Formula	Space group	Method	Result
Co3 O8 Ti2	Imm2	r²SCAN+rVV10	mass per unit volume 4.94 g/cc; formation energy with respect to competing phases 137 meV per atom; cohesive energy 5.84 eV atom⁻¹
F6 Mo1 Ni1	R-3	r²SCAN+U	mass per unit volume 4.32 g/cc; formation energy with respect to competing phases -28 meV per atom